First-principles data

compound  space group  case  functional  remark  result
a-SiO2 slab with 4.1 surface OH per nm²  -  reaction O-[C4H12NSi]* + Hf(OiPr)4 → O-Hf(OiPr)3* + [C4H12NSi]OiPr (Hf(OiPr)4 = tetraisopropoxohafnium) at a full inhibitor layer of bis(dimethylamino)dimethylsilane (bound by SiMe2(NMe2)2 + H* → SiC4H12N* + C2H7N; 2.1 per nm²), A = 1.45 nm² per cell  HSE06-D3(BJ)//r2SCAN+rVV10  not checked against measurements; one patch of a glass that a learned potential made; the slab has a lower form  reaction energy (from the separated reactants to the adsorbed products) 0.25 eV; reaction energy (from the separated reactants to the separated products) -0.24 eV
dissociation of InH2Cl into InHCl and H in the gas phase  -  -  PBE0-D3(BJ)//ωB97X-D3(BJ)  not checked against measurements  bond dissociation energy at 0 K 2.79 eV
fluorinated (-111) surface of monoclinic HfO2 with 18.3 fluorine atoms per square nanometer  -  one impact of a neutral 5 eV H atom, incident along the normal, aimed at a point 0.1 Å from the highest Hf atom, on a line that passes 0.54 Å from F 1.8 Å above the top and 0.10 Å from Hf at the top, slab at 0 K  r2SCAN molecular dynamics  not checked against measurements; one trajectory, not a mean  exit angle of the reflected H (from the normal) 50 degrees; scattering angle of the reflected H (from its incident direction) 130 degrees
SiH2(NHtBu)2 adsorbed on hydroxylated anatase TiO2(001), with 4.7 terminal OH per nm²  -  coverage 0.39 × 10¹⁴ cm⁻², molecular state  r2SCAN+rVV10  the real surface's reconstruction is left out; at best metastable, as a reacted form is lower in r2SCAN+rVV10  shortest bond from adsorbate N to surface Ti 2.46 Å; largest change in Si-N bond length on adsorption 0.054 Å; largest change in C-N bond length on adsorption 0.050 Å; largest change in Si-H bond length on adsorption -0.025 Å
amorphous phase of In-Ga-Zn-O with 1:3:2 cation stoichiometry  -  O atom (bonded to 2 Ga and 1 Zn at 1.83 to 1.93 Å), defect-free, melt-quenched sample 2  r²SCAN  such values missed their lab check; a learned potential made the glass  quadrupole coupling C_Q of ¹⁷O 5.12 MHz; field-gradient asymmetry η 0.42
Ir  Fm-3m  vacancy-assisted silicon migration, substitutional on the Ir site, paired with V_Ir  r²SCAN  -  Bader charge of Si (in the lowest state) 0.97 e; magnetic moment of Si (in the lowest state) 0.0 μB; relaxation volume (in the lowest state) -6.8 Å³; shortest Si-Ir distance (in the lowest state) 2.59 Å
the reaction Al(CH3)3* + TiBr4* → Al(CH3)3Br* + TiBr3* on Al-terminated γ-TiAl(110)  -  -  rev-vdW-DF2  this method missed its lab check; the path may rise further; a much lower path may exist; only an estimate, as no saddle converged  activation barrier from the separately adsorbed reactants 2.60 eV
amorphous In-Ga-Zn oxide (In:Ga:Zn = 2:1:3)  -  O atom (bonded to 2 In and 2 Zn; 2.43 Å from the defect) at interstitial H (charge +1; as a hydroxyl; nearest metals Zn at 2.5 Å, In at 2.7 Å, In at 2.7 Å, In at 2.7 Å and Zn at 2.9 Å)  r²SCAN  such values missed their lab check; a learned potential made the glass; includes a lasting rearrangement of the glass  quadrupole coupling C_Q of ¹⁷O 2.81 MHz; field-gradient asymmetry η 0.70
MeSH adsorbed on bare RuAl(110)  -  coverage 1.00 × 10¹⁴ cm⁻², molecular state  r2SCAN+rVV10  at best metastable, as a reacted form is lower in r2SCAN+rVV10  deformation energy of the surface 0.21 eV; deformation energy of the adsorbate 0.03 eV; interaction energy of the deformed adsorbate and surface -1.98 eV; nonlocal dispersion term of the adsorption energy -0.29 eV; zero-point energy change on adsorption 0.06 eV; highest harmonic wavenumber of the adsorbate 3143 cm-1
the gas-phase dissociation HfF(NH3)⁻ → Hf(NH3) + F⁻  -  -  ωB97M-V//ωB97X-D3(BJ)  not checked against measurements; a ground state's spin is unsure; more diffuse functions might bind the anion more  dissociation energy at 0 K 3.88 eV
pair of neutral He and Co atoms in vacuum  -  lowest state found, referenced to the free atoms  scalar-relativistic ωB97M-V  not checked against measurements  interaction energy (0.6 Å apart) 67.81 eV; interaction energy (0.7 Å apart) 40.13 eV; interaction energy (0.8 Å apart) 23.96 eV; interaction energy (0.9 Å apart) 14.32 eV; interaction energy (1 Å apart) 8.620 eV; interaction energy (1.1 Å apart) 5.314 eV
CHC(C)O* dissociation into CCO* and CH* on O-precovered Rh(211) (16.9 O/nm²)  -  in-plane cell area 1.07 nm²  rev-vdW-DF2  this method missed its lab check on clean surfaces' barriers; the layer has a lower arrangement that the search missed; the surface itself rearranges; the layer rearranges into a higher form than its reference, and a lower one may exist; may include a further rebuilding of the surface; the layer is metastable  energy of the transition state less that on the clean surface, both relative to the gas 2.04 eV
Ru(acac)3* decomposition to Ru(CH3C(O)CHC(CH2)O)(acac)2* and H* over Ru(0001)  -  acac: acetylacetonate  rev-vdW-DF2  this method puts whole depositions too far uphill; an adsorbed state has a lower form, perhaps behind a barrier; close to its periodic image, so may depend on the cell's size  reaction energy (each species adsorbed separately) -1.91 eV
β-Si3N4  -  Ti_{Si}–V_{N} pair, charge 0, spin 1/2, on the N site with 3 Si at a mean 1.73 Å, about Cs symmetry, nucleus: Si with 4 N at 1.70 to 1.75 Å, 2.96 Å from the atom with the most spin, mean of 2 alike  r2SCAN on HSE06 geometries  the isotropic part lacks core polarization  isotropic ²⁹Si hyperfine coupling a -14.9 MHz; axial ²⁹Si hyperfine coupling b (A∥ = a + 2b) -0.81 MHz
pair of neutral Na and Cs atoms in vacuum  -  lowest electronic state found, head-on collision, vs. center-of-mass energy  scalar-relativistic MP2  not checked against measurements  distance of closest approach (at 1 eV) 2.471 Å; distance of closest approach (at 3 eV) 2.113 Å; distance of closest approach (at 10 eV) 1.726 Å; distance of closest approach (at 30 eV) 1.379 Å; distance of closest approach (at 100 eV) 1.023 Å; distance of closest approach (at 300 eV) 0.773 Å
the aqueous cleavage of the Si-O bond of Si(OH)F2-OSiH3 (a cluster model of SiO2) by HF2⁻ with NH4⁺  -  3 further explicit waters, etchant at 1 mol/L, its parts already together, an alternative to the lowest path found, associative path  LC-ωPBE-D3(BJ)/SMD//B3LYP-D4  this method missed its lab check  Gibbs energy barrier at 25 °C (largest rise from the reactants or any minimum reached first) 43.5 kJ/mol